DFT results

PBE0-D3(BJ)//ωB97X-D3(BJ) run on F⁻ formation from gaseous OF₂ by electron-induced ion-pair dissociation, leaving OF⁺ (remark: not checked against measurements) finished: 0 K thermochemical threshold energy = 10.94 eV
PBE0-D3(BJ)//ωB97X-D3(BJ) run on gas-phase dissociative ionization e⁻ + HfCpH → HfH + Cp⁺ + 2 e⁻ (remark: not checked against measurements; a ground state's spin is unsure; a structure keeps a stray imaginary mode) finished: 0 K thermochemical threshold energy = 12.87 eV
B2GP-PLYP-D3(BJ)//ωB97X-D3(BJ) run on gas-phase ion-pair formation e⁻ + Ge(tBu)Cl3 → Ge(tBu)Cl2⁺ + Cl⁻ + e⁻ (remark: not checked against measurements) finished: 0 K thermochemical threshold energy = 7.80 eV
PBE0-D3(BJ)//ωB97X-D3(BJ) run on the gas-phase ion-pair formation e⁻ + CuF(NH2) → Cu(NH2)⁺ + F⁻ + e⁻ (remark: not checked against measurements; the double hybrid and the other functionals disagree) finished: 0 K thermochemical threshold energy = 8.91 eV
r²SCAN-D4//ωB97X-D3(BJ) run on gas-phase dissociative ionization e⁻ + AlF3(NCMe) → AlF2(NCMe) + F⁺ + 2 e⁻, NCMe: acetonitrile (remark: not checked against measurements) finished: 0 K thermochemical threshold energy = 24.51 eV
r²SCAN-D4//ωB97X-D3(BJ) run on gas-phase dissociative electron attachment e⁻ + SiCl(NMe2)3 → SiCl(NMe2)2 + NMe2⁻ (remark: not checked against measurements) finished: 0 K thermochemical threshold energy = 3.40 eV
ωB97M-V//ωB97X-D3(BJ) run on gas-phase dissociative ionization e⁻ + LaH(vinyl)2 → La(vinyl)2⁺ + H + 2 e⁻ (remark: not checked against measurements) finished: 0 K thermochemical threshold energy = 7.79 eV
CCSD(T)//ωB97X-D3(BJ) run on gas-phase dissociative ionization e⁻ + (CF3)2C=CH2 → CF3CCH2 + CF3⁺ + 2 e⁻, parent molecule: hexafluoroisobutene finished: 0 K thermochemical threshold energy = 13.61 eV
r²SCAN-D4//ωB97X-D3(BJ) run on gas-phase dissociative electron attachment e⁻ + SbH2(NEtMe) → SbH2⁻ + NEtMe (remark: not checked against measurements) finished: 0 K thermochemical threshold energy = 0.49 eV
ωB97M-V//ωB97X-D3(BJ) run on e + IrI(CO) → I + Ir(CO)+ + 2e (dissociative ionization, gas phase) (remark: not checked against measurements; a ground state's spin is unsure) finished: 0 K thermochemical threshold energy = 10.74 eV
r²SCAN-D4//ωB97X-D3(BJ) run on gas-phase ion-pair formation e⁻ + SiCl2(OMe2) → SiCl(OMe2)⁺ + Cl⁻ + e⁻ (remark: not checked against measurements) finished: 0 K thermochemical threshold energy = 6.79 eV
B2GP-PLYP-D3(BJ)//ωB97X-D3(BJ) run on gas-phase ion-pair formation e⁻ + Ge(OH)(Me-amd) → Ge(OH)⁺ + Me-amd⁻ + e⁻, Me-amd: N,N'-dimethylacetamidinato (remark: not checked against measurements) finished: 0 K thermochemical threshold energy = 8.87 eV